Calculations on rhombohedral ThZr6Ni7In3PbBi3 (space group R3) (temperature: 900, bands: hse06, carriers: electrons, doping: 19) with phonons at Γ and the response to a field (r²SCAN+rVV10) yield a DC dielectric constant specified in the AMSET settings of 28.2 and an effective PO phonon energy ħω_PO of 28 meV.

With DD-r²SCANH with spin-orbit coupling, we obtain for rhombohedral KTa(BO3)2 (space group R-3) a theoretical bandgap energy of 6.87 eV.

Calculations on tetragonal LaSmO2Te (space group I4mm) with HSE06 yield a ΔHf of -3.14 eV atom⁻¹.

With r2SCAN, we obtain for orthorhombic KInTe(101) surface (space group Pnma) an E_vac − E_VBM of 3.38 eV.

Calculations on tetragonal Ba4PtP2(001) surface (space group I-42d) with r²SCAN+rVV10 yield a surface energy per unit area of 0.72 J/m^2.

Calculations on LiThSbO (space group P4/nmm) (temperature: 300) with r2SCAN yield a highest principal lattice thermal conductivity (LTC) at 300 K from an r2SCAN phonon BTE calculation of 7.33 W/(m·K), a mean κ_lat at 300 K with no phonon–isotope scattering (r2SCAN phonon BTE) of 6.21 W/(m·K), a relative weight of four-phonon processes in the scattering of heat-conducting phonons at 300 K (r2SCAN Boltzmann transport) of 9.3 %, a Λ at κ_cum/κL = 0.5 (r2SCAN phonon BTE, 300 K) of 20.3 nm, a r2SCAN phonon thermal conductivity in the a direction at 300 K from Boltzmann transport theory of 7.33 W/(m·K) and a lattice thermal conductivity along the b axis at 300 K (BTE, r2SCAN) of 7.33 W/(m·K).

With Boltzmann equation in PET-MAD, on a structure that the potential relaxed and DFT didn't, we obtain for Pb2MoO5 (space group C2/m) (temperature: 300) a mean ratio of phonon linewidth to phonon frequency at 300 K from the Boltzmann equation with MLIP force constants of 25.43 %.

With r²SCAN+rVV10, we obtain for orthorhombic HgS (space group Pnma) (temperature: 300) a highest principal lattice thermal conductivity (LTC) at 300 K from an r2SCAN phonon BTE calculation of 2.53 W/(m·K), a mean κ_lat at 300 K with no phonon–isotope scattering (r2SCAN phonon BTE) of 1.41 W/(m·K), a relative weight of four-phonon processes in the scattering of heat-conducting phonons at 300 K (r2SCAN Boltzmann transport) of 30.4 %, a Λ at κ_cum/κL = 0.5 (r2SCAN phonon BTE, 300 K) of 5.3 nm, a r2SCAN phonon thermal conductivity in the a direction at 300 K from Boltzmann transport theory of 2.53 W/(m·K) and a lattice thermal conductivity along the b axis at 300 K (BTE, r2SCAN) of 0.74 W/(m·K).

Calculations on MgZn2O3 (space group P3m1) (temperature: 300) with r2SCAN yield a highest principal lattice thermal conductivity (LTC) at 300 K from an r2SCAN phonon BTE calculation of 37.41 W/(m·K), a mean κ_lat at 300 K with no phonon–isotope scattering (r2SCAN phonon BTE) of 33.30 W/(m·K), a relative weight of four-phonon processes in the scattering of heat-conducting phonons at 300 K (r2SCAN Boltzmann transport) of 8.0 %, a Λ at κ_cum/κL = 0.5 (r2SCAN phonon BTE, 300 K) of 67.3 nm, a r2SCAN phonon thermal conductivity in the a direction at 300 K from Boltzmann transport theory of 37.41 W/(m·K) and a lattice thermal conductivity along the b axis at 300 K (BTE, r2SCAN) of 37.41 W/(m·K).

Calculations on orthorhombic Ba2Ga2GeP2N8 (space group Pmn2_1) with HSE06 yield a theoretical Eg^dir of 3.92 eV.

With a photodiode's simulation (drift-diffusion, with HSE06's gap and carriers and r²SCAN's spectrum), we obtain for CaLaAs2 (space group P63/mmc) (wavelength: 850, thickness: 1500, diameter: 20, bias: 2, gap: HSE06, bands: hse06) a photodetector bandwidth of 1.92 GHz, a photodiode quantum efficiency (QE) at 850 nm of 41 %, a bandwidth × quantum efficiency of 0.79 GHz and a photocurrent density at saturation of 440.4 A/cm².

Calculations on tetragonal Ti5Ge2Si (space group I4/mcm) (spin-orbit: if heavy) with phonons alone in r²SCAN, at 300 K yield a ρph(300 K) of 62.53 μΩ cm and an electron λ_mfp(300 K) of 3.6 nm.